First-principles data

Task: estimate the PET-OMat-S (machine-learned potential) result for fcc In.
Answer: C11 26.83 GPa, C12 38.38 GPa and C44 21.05 GPa

Q: What does r2SCAN+rVV10 give for YGaP2 (space group P3m1) (remark: doubtful: the cell is unstable against strain in DFT)?
A: The C11 is 87.53 GPa, the C12 is 39.22 GPa, the C13 is 48.97 GPa, the C33 is 123.4 GPa and the C44 is -9.39 GPa.

Q: What does PET-MAD-S 1.6 (machine-learned potential) give for anatase-type ZrO2?
A: The C11 is 312.8 GPa, the C12 is 114.1 GPa, the C13 is 136.3 GPa, the C33 is 212.5 GPa and the C44 is 0.25 GPa.

Task: estimate the PET-OMAD-S+D3(BJ) (machine-learned potential) result for Cu2S (space group Pn-3m).
Answer: C11 72.73 GPa, C12 86.76 GPa and C44 -12.00 GPa

Task: estimate the DFT (PBE) result for bcc Ti (remark: doubtful: the cell is unstable against strain in DFT).
Answer: C11 95.32 GPa, C12 114.9 GPa and C44 39.03 GPa

Q: What does DFT (LDA) give for AgLi2Sb (space group Fm-3m) (remark: doubtful: differences from other cells or methods may come from unequal k-meshes, smearings or other settings)?
A: The C11 is 50.21 GPa, the C12 is 58.99 GPa and the C44 is 50.27 GPa.

Q: What does SevenNet-0 (machine-learned potential) give for HfRu2N3 (space group P-3m1) (remark: doubtful: it relaxed to a cell whose proportions differ from the given one's by over 8%)?
A: The C11 is 510.3 GPa, the C12 is 461.5 GPa, the C13 is 257.8 GPa, the C33 is 390.9 GPa and the C44 is -51.94 GPa.

Task: estimate the PET-OMat-S (machine-learned potential) result for CsCl-type AuLi (space group Pm-3m).
Answer: C11 29.69 GPa, C12 64.52 GPa and C44 37.46 GPa